Computed values

## β-Si3N4(0001) with 6.0 NH2 and 6.0 NH per nm², band of the Si-N stretch of NH2 bonded to Hf and Si (one mode per cell) at the reacting site after the step N-Hf(NH2)(NEtMe)2* + NH3 → N-Hf(NH2)2(NEtMe)* + HNEtMe (earlier: Hf(NEtMe)4 binds at N-H and loses NEtMe as HNEtMe, then NH3 replaces the grafted group's NEtMe with NH2, releasing HNEtMe), 1.5 nm² cell
r2SCAN+rVV10 results
remark: the product may have lower forms
d$_{avg}$ of the bonds involved in the stretching mode: 1.758 angstrom
axial component of the bond's Cartesian interatomic force constant: 17.1 eV/Å²

## bare Ir(111), band of the antisymmetric Ir-N stretch of NH2 bonded to two Ir (2 modes per cell) at the reacting site after the step N2H4 → NH2* + NH2* (N2H4 dissociates at its N-N bond), 1.0 nm² cell
DFT (PBEsol) results
remark: the product may have lower forms
d$_{avg}$ of the bonds involved in the stretching mode: 2.081 angstrom

## clean Co(0001) surface, band of the Mo-Cl stretch of Cl bonded to Mo (one mode per cell) at the reacting site after the step MoO2Cl2 → MoOCl2* + O*, 0.8 nm² cell
r2SCAN+rVV10 results
remark: the product may have lower forms
d$_{avg}$ of the bonds involved in the stretching mode: 2.273 angstrom
axial component of the bond's Cartesian interatomic force constant: 12.9 eV/Å²

## AlN(10$\bar{1}$0) passivated with one OH group on every outermost Al and one H atom on every outermost N, band of the Al-O stretch of OH bonded to Al (mixed with the motion of the slab's own bonds; one mode per cell) at the reacting site after the step O-H* + Hf(NMe2)4 → O-Hf(NMe2)3* + HNMe2, 0.9 nm² cell
rev-vdW-DF2 results
remark: the product may have lower forms
d$_{avg}$ of the bonds involved in the stretching mode: 1.751 angstrom

## low-cristobalite SiO$_2$(101) (single-silanol coverage: 4.9 nm⁻²), band of the C-C stretch of CH2 bonded to C and Si (mixed with the C-C stretch of CH3 bonded to C; one mode per cell) at the reacting site after the step O-H* + Si(nPr)(OMe)3 → O-Si(nPr)(OMe)2* + MeOH, 1.6 nm² cell
DFT (PBEsol) results
remark: the product may have lower forms
d$_{avg}$ of the bonds involved in the stretching mode: 1.533 angstrom

## a-InGaZnO$_4$ (6.9 OH/nm²), band of the O-H stretch of OH bonded to Ga (one mode per cell) at the reacting site before the step O-SnMe3* + H2O → O-SnMe2(OH)* + CH4 (earlier: SnMe4 binds at O-H and loses Me as CH4), 1.2 nm² cell
rev-vdW-DF2 results
remark: one small patch, and a learned potential made the glass
d$_{avg}$ of the bonds involved in the stretching mode: 0.972 angstrom

## La$_2$O$_3$(0001) (hexagonal, hydroxylated, 10.0 OH/nm²), band of the Mo-O stretch of OH bonded to two La and Mo (one mode per cell) at the reacting site after the step O-H* + MoO2Cl2 → O-MoO2Cl* + HCl, 1.2 nm² cell
rev-vdW-DF2 results
remark: one of several forms of this termination; the product may have lower forms
d$_{avg}$ of the bonds involved in the stretching mode: 2.086 angstrom

## clean Ge(001)-2×1, band of the Ge-B stretch of BH2 bonded to two Ge (mixed with the skeletal bend at GeH bonded to B and two Ge; the higher in wavenumber of 2 such; one mode per cell) at the reacting site after the step BH3(g) → BH2* + H* (at the two atoms of one dimer (bare Ge and bare Ge)), 2.6 nm² cell
r2SCAN+rVV10 results
remark: other bonds also changed, which the equation doesn't show; the product may have lower forms
d$_{avg}$ of the bonds involved in the stretching mode: 1.994 angstrom
axial component of the bond's Cartesian interatomic force constant: 10.8 eV/Å²
portion of the band attributable to the stated motion: 65 %

## HfO$_2$($\bar{1}$11) (monoclinic, hydroxylated, terminal OH 2.3/nm², bridging OH 2.3/nm²), band of the Hf-O stretch of OH bonded to Hf (one mode per cell) at the reacting site after the step O-H* + O-Hf(OH)3* → (O)2Hf(OH)2* + H2O (earlier: HfCl4 binds at O-H and loses Cl as HCl, then H2O replaces the grafted group's Cl with OH, releasing HCl (three times)), 1.3 nm² cell
DFT (PBEsol) results
remark: the product may have lower forms
d$_{avg}$ of the bonds involved in the stretching mode: 1.934 angstrom

## bare Mo(110), band of the symmetric C-H stretch of CH3 bonded to C (2 modes per cell) at the reacting site after the step SiH3(NiPr2) → SiH3* + NiPr2*, 1.1 nm² cell
DFT (PBEsol) results
remark: the product may have lower forms
d$_{avg}$ of the bonds involved in the stretching mode: 1.103 angstrom

## hydroxyl-terminated α-Al$_2$O$_3$(0001) (15.3 μ-OH/nm²), band of the symmetric C-H stretch of CH3 bonded to O (2 modes per cell) at the reacting site after the step O-H* + SiPh(OMe)3 → O-SiPh(OMe)2* + MeOH, 1.4 nm² cell
r2SCAN+rVV10 results
remark: the product may have lower forms
d$_{avg}$ of the bonds involved in the stretching mode: 1.094 angstrom
axial component of the bond's Cartesian interatomic force constant: 29.4 eV/Å²

## clean Cu(111) surface, band of the symmetric C-H stretch of CH3 bonded to Si (3 modes per cell) at the reacting site after the step SiMe3(NMe2) → SiMe3* + NMe2*, 0.9 nm² cell
DFT (PBEsol) results
remark: the product may have lower forms
d$_{avg}$ of the bonds involved in the stretching mode: 1.107 angstrom

## clean Ru(0001) surface, band of the antisymmetric Mo-Cl stretch of Cl bonded to Mo and Ru (one mode per cell) at the reacting site after the step MoCl3* → MoCl2* + Cl* (earlier: MoCl5 dissociates at its bond to Cl, then the fragment gives Cl to the face), 1.0 nm² cell
DFT (PBEsol) results
remark: other bonds also changed, which the equation doesn't show; the product may have lower forms
d$_{avg}$ of the bonds involved in the stretching mode: 2.335 angstrom

## Si(100)-(2×1), with one H on each dimer atom, band of the symmetric N-C stretch of CH3 bonded to N (mixed with the rock of CH3 bonded to N; one mode per cell) at the reacting site after the step Si-H* + Mo(NtBu)2(NMe2)2 → Si-Mo(NtBu)2(NMe2)* + HNMe2, 1.2 nm² cell
r2SCAN+rVV10 results
remark: the product may have lower forms
d$_{avg}$ of the bonds involved in the stretching mode: 1.454 angstrom
axial component of the bond's Cartesian interatomic force constant: 19.3 eV/Å²
portion of the band attributable to the stated motion: 70 %

## clean W(110) surface, band of the Mo-Cl stretch of Cl bonded to Mo and W (mixed with the Mo-Cl stretch of Cl bonded to Mo and two W; one mode per cell) at the reacting site before the step MoCl3* → MoCl2* + Cl* (earlier: MoCl5 dissociates at its bond to Cl, then the fragment gives Cl to the face), 1.1 nm² cell
r2SCAN+rVV10 results
remark: one Cl had left the Mo atom beforehand, which the equation doesn't show
d$_{avg}$ of the bonds involved in the stretching mode: 2.413 angstrom
axial component of the bond's Cartesian interatomic force constant: 6.2 eV/Å²
portion of the band attributable to the stated motion: 49 %

## Si0.5Ge0.5(100), with OH on each dimer's Si and H on its Ge, on alternate sides of the row, band of the symmetric Si-C stretch of CH3 bonded to Si (mixed with the symmetric Si-O stretch of O bonded to two Si; the higher in wavenumber of 2 such; one mode per cell) at the reacting site after the step O-H* + SiMe3(NMe2) → O-SiMe3* + HNMe2, 1.2 nm² cell
r2SCAN+rVV10 results
remark: one random arrangement of the alloy; the product may have lower forms
d$_{avg}$ of the bonds involved in the stretching mode: 1.866 angstrom
axial component of the bond's Cartesian interatomic force constant: 14.6 eV/Å²
portion of the band attributable to the stated motion: 51 %

## clean Rh(111) surface, band of the symmetric Rh-Al stretch of Al bonded to two C and three Rh (mixed with the motion of the slab's own bonds; one mode per cell) at the reacting site after the step AlMe3 → AlMe2* + Me*, 1.0 nm² cell
rev-vdW-DF2 results
remark: the product may have lower forms
d$_{avg}$ of the bonds involved in the stretching mode: 2.447 angstrom

## bare rutile-type SnO$_2$(110), band of the Sn-O stretch of O bonded to Hf and two Sn (mixed with the skeletal bend at Hf bonded to three Cl and three O; skeletal bend at Sn bonded to six O; one mode per cell) at the reacting site after the step HfCl4 → HfCl3* + Cl*, 1.3 nm² cell
rev-vdW-DF2 results
remark: the product may have lower forms
d$_{avg}$ of the bonds involved in the stretching mode: 2.142 angstrom